Computed values

crystal  system  method  remark  result
bare CoSi2(111), ending in a Si-Co-Si trilayer  surface Si atom (bonded to 3 Co and 2 Si, and to O of the adsorbate; 0.2 Å below the adsorbate-free surface's top heavy atom) beside intact adsorbed CF3COOH, coverage 0.91 per nm²  RPBE ΔSCF on r2SCAN+rVV10 geometries  its lab check passed, but had no case like this; at best metastable, as a reacted form is lower  Si 2p3/2 core-level binding energy relative to EF (calibrated against one experimental peak) 99.81 eV; Si 2p3/2 CLS relative to the substrate component 0.32 eV
free-standing (100) slab of antipolar orthorhombic (Pbca) HfO2 with 6 cation layers  indexed on a 10.0 × 5.2 × 5.0 Å cell, with 1 × (O replaced by 2 F) on each face per 26 Å² cell  one-shot HSE06 on r2SCAN+rVV10 orbitals and geometries  this method missed its lab check; the k-mesh can miss a band edge  ionization energy from the bulk VBM averaged over both surfaces 9.97 eV
wurtzite CdS  point defect C_S  DD-RSH-CAM  a further charge may be stable  upper limit of the stable charge-state range 3 e
InGaZnO4 (amorphous, low density, 4.75 g/cm³)  O atom (bonded to 2 In and 1 Zn at 1.94 to 2.11 Å), defect-free, quenched sample 6  LAK on r2SCAN geometries  such values missed their lab check; a learned potential made the glass  ¹⁷O NMR quadrupolar coupling parameter C_Q 5.17 MHz